{"formula": "tBuSH adsorbed on α-cristobalite SiO2(101) with 4.9 single silanols per nm²", "case": "coverage 0.61 per nm², intact", "xc": "ωB97M-V//r²SCAN+rVV10", "remark": "the same calculation in r2SCAN+rVV10 missed its lab check", "E_slab+ads − E_slab − E_ads,free [eV]": -0.60}
{"formula": "atomic Cl on Cl-precovered Mo(321) (7.2 Cl/nm²)", "case": "1.11 nm² cell", "xc": "RPBE//rev-vdW-DF2", "remark": "the same calculation in rev-vdW-DF2 missed its lab check on clean surfaces", "chemisorption or physisorption energy (negative if bound) [eV]": -3.25, "ΔE_ads relative to the clean surface (positive = weaker adsorption) [eV]": 1.02}
{"formula": "MoO2Cl2 on a Si(100)-(2×1) slab whose dimer atoms each carry one F", "case": "coverage 0.85 per nm², intact", "xc": "ωB97M-V//r²SCAN+rVV10", "remark": "not checked against measurements; a bond of the surface opens", "E_slab+ads − E_slab − E_ads,free [eV]": -0.98}
{"formula": "HCl adsorbed on bare TaC(100)", "case": "coverage 0.78 per nm², intact", "xc": "r²SCAN+rVV10", "remark": "this method missed its lab check; at best metastable, as a reacted form is lower in r2SCAN+rVV10", "E_slab+ads − E_slab − E_ads,free [eV]": -0.37}
{"formula": "cyclo[CH2CH2CH2CH2CH2CH2] adsorbed on Si-terminated Mo3Si(110)", "xc": "rev-vdW-DF2", "remark": "this method missed its lab check", "chemisorption or physisorption energy (negative if bound) [eV]": -0.53, "formation energy relative to CH4(g) and H2(g) [eV]": 3.28}
{"formula": "HCOOH adsorbate on a substrate-free MoS2 monolayer", "case": "coverage 0.72 per nm², intact", "xc": "HSE06-D3//r²SCAN+rVV10", "remark": "not checked against measurements", "E_slab+ads − E_slab − E_ads,free [eV]": -0.29}
{"formula": "SiH3 on NH-covered TiN(111) (θ = 1 ML NH, next-layer N sites)", "case": "coverage 1.08 per nm², intact", "xc": "vdW-DF2", "remark": "not checked against measurements; an idealized termination", "E_slab+ads − E_slab − E_ads,free [eV]": -1.44}
{"formula": "SiCl3I adsorbed on Si-terminated tetragonal WSi2(112)", "xc": "RPBE//rev-vdW-DF2", "remark": "the same calculation in rev-vdW-DF2 missed its lab check", "chemisorption or physisorption energy (negative if bound) [eV]": 0.24, "energy of formation from HCl(g), SiH4(g), HI(g) and H2(g) [eV]": -2.38}
{"formula": "MeOH adsorbed on fluorinated monoclinic HfO2(001), with 7.6 bridging F per nm²", "case": "coverage 0.95 per nm², intact", "xc": "ωB97M-V//r²SCAN+rVV10", "remark": "not checked against measurements; one of several forms of this termination; the surface is metastable, as it has a lower form", "E_slab+ads − E_slab − E_ads,free [eV]": -1.55}
{"formula": "ZnEt2 adsorbed on bare cubic TaN(100), distorted", "case": "coverage 0.65 per nm², intact", "xc": "r²SCAN+rVV10", "remark": "this method missed its lab check; the thin slab distorts; the surface is metastable, as it has a lower form", "E_slab+ads − E_slab − E_ads,free [eV]": -1.51}
{"formula": "EtCpH* on Ru(10-11)", "case": "EtCpH: 1-ethylcyclopentadiene", "xc": "r²SCAN+rVV10//rev-vdW-DF2", "remark": "the same calculation in rev-vdW-DF2 missed its lab check", "chemisorption or physisorption energy (negative if bound) [eV]": -3.35, "formation energy relative to CH4(g) and H2(g) [eV]": 4.68}
{"formula": "HF adsorbate on a clean TiO2(101) substrate (anatase phase)", "case": "coverage 0.86 per nm², intact", "xc": "ωB97M-V//r²SCAN+rVV10", "remark": "not checked against measurements", "E_slab+ads − E_slab − E_ads,free [eV]": -0.63}
{"formula": "SiCl4 adsorbed on a free monolayer of WS2", "case": "coverage 0.72 per nm², intact", "xc": "ωB97M-V//r²SCAN+rVV10", "remark": "not checked against measurements", "E_slab+ads − E_slab − E_ads,free [eV]": -0.48}
{"formula": "surface-bound Al(CH3)2Cl on aluminum-terminated Al3Ta(110)", "xc": "RPBE//rev-vdW-DF2", "remark": "the same calculation in rev-vdW-DF2 missed its lab check", "chemisorption or physisorption energy (negative if bound) [eV]": -0.62, "ΔEf [Al(s), CH4(g), HCl(g), H2(g) reference] [eV]": -0.37}
{"formula": "O2 adsorbed on Si-terminated hexagonal MoSi2(10-11)", "xc": "optB88-vdW//rev-vdW-DF2", "remark": "the same calculation in rev-vdW-DF2 missed its lab check", "chemisorption or physisorption energy (negative if bound) [eV]": -2.92, "formation energy relative to H2O(g) and H2(g) [eV]": 1.85}
{"formula": "Si(nPr)Cl3 adsorbed on amorphous Si2N2O with 1.7 NH2, 3.4 OH and 3.4 NH per nm²", "case": "coverage 0.85 per nm², intact", "xc": "rev-vdW-DF2//r²SCAN+rVV10", "remark": "not checked against measurements; one small patch, and a learned potential made the glass; the surface is metastable, as it has a lower form", "E_slab+ads − E_slab − E_ads,free [eV]": -0.57}